Calculated properties

CaYPuO6 (space group P-31c) | r2SCAN+U | average Ca Bader charge 1.67 e | average Y Bader charge 2.24 e | average Pu Bader charge 2.74 e | average O Bader charge -1.11 e
Na2RuH2F8 (space group C2/m) | r2SCAN | average Na Bader charge 0.92 e | average Ru Bader charge 2.22 e | average H Bader charge 0.76 e | average F Bader charge -0.70 e
PbMn7O12 (space group Im-3) | r2SCAN+U | average Pb Bader charge 1.44 e | average Mn Bader charge 1.84 e | average O Bader charge -1.20 e
Mg2Au3Zn2 (space group Cmmm) | r2SCAN | average Mg Bader charge 1.62 e | average Au Bader charge -1.30 e | average Zn Bader charge 0.32 e
ScPd3Ga2 (space group P6_3/mmc) | r2SCAN | average Sc Bader charge 1.70 e | average Pd Bader charge -0.81 e | average Ga Bader charge 0.36 e
FrNa2PS4 (space group I-42m) | r2SCAN+rVV10 | average Fr Bader charge 0.80 e | average Na Bader charge 0.86 e | average P Bader charge 1.61 e | average S Bader charge -1.03 e
TaVGaC (space group P6_3mc) | r2SCAN | average Ta Bader charge 1.29 e | average V Bader charge 1.25 e | average Ga Bader charge -0.64 e | average C Bader charge -1.89 e
KBaAmWO6 (space group F-43m) | r2SCAN | average K Bader charge 0.85 e | average Ba Bader charge 1.61 e | average Am Bader charge 2.10 e | average W Bader charge 3.13 e | average O Bader charge -1.28 e
Ti4ZnGaC2 (space group P-6m2) | r2SCAN | average Ti Bader charge 1.50 e | average Zn Bader charge -0.90 e | average Ga Bader charge -0.96 e | average C Bader charge -2.07 e
orthorhombic argentic fluoride | r2SCAN | average Ag Bader charge 1.28 e | average F Bader charge -0.64 e
Rh5Pt7 (space group C2/m) | r2SCAN | average Rh Bader charge 0.22 e | average Pt Bader charge -0.16 e
LiEuPSe4 (space group Ama2) | r2SCAN+rVV10 | average Li Bader charge 0.89 e | average Eu Bader charge 1.50 e | average P Bader charge 0.48 e | average Se Bader charge -0.72 e